Simulation summary

When disilver carbonate (C2/c) (lattice fixed to that of K₂CO₃) is calculated with DFT (PBE), the calculated E_g^dir is 0.529 eV.

We ran GFN1-xTB (tight binding) on CoNi₄Si₁₀ (R3̄m) and found that its volume per atom is 14.6 Å3/atom.

When Ti₃NbSi₈ (Cm) is calculated with DFT (LDA), the DOS near E_F (about ±0.4 eV) is 0.355 states/eV per atom.

When MgMnSe₂ (P4̄m2) is calculated with PET-OMat-S (machine-learned potential), the Debye temperature from elastic constants is 212.0 K.

We ran DFT (r2SCAN) on elemental rhodium and found that its single-crystal elastic constant C44 is 198.4 GPa, its Poisson's ratio (Hill) is 0.257, its polycrystalline longitudinal elastic wave velocity v_l is 6.346 km/s, its polycrystalline shear wave velocity is 3.629 km/s and its Debye temperature from elastic constants is 501.5 K. Experimentally, it has a C44 of 184 GPa (fcc, 300 K), a Poisson's ratio of 0.26 (fcc, 293 K), a longitudinal speed of sound of 6190 m/s (fcc, 293 K), a transverse speed of sound of 3465 m/s (polycrystal, 293 K) and a Debye temperature of 480 K (0 K).

When sellaite (magnesium difluoride) ((001)-plane biaxial strain: -1%) is calculated with DFT (PBEsol), the unit-cell edge length a is 4.579 Å, the cell parameter along the c axis is 3.075 Å, the crystal density is 3.209 g/cm^3, the average nearest-neighbour interatomic distance is 1.965 Å, the smallest first-neighbour distance of fluorine is 1.965 Å and the longest center-to-vertex distance in the F coordination polyhedron is 1.996 Å. In the lab, unstrained MgF2 (P42/mnm) shows a density of 3.18 g/cm³ (Irtran-1). In the lab, unstrained MgF2 (tetragonal, P42/mnm) shows a = 4.621 Å.

When diiron trisulfide (R3̄c) is calculated with PET-MAD-S 1.6 (machine-learned potential), the volume per atom is 13.5 Å3/atom.

When ordered Cd₀.₅Zn₀.₅S₀.₂₅Te₀.₇₅ (Pm) is calculated with DFT (PBEsol), the ⟨d_NN⟩ (Cd site, 4-fold coordination) is 2.727 Å.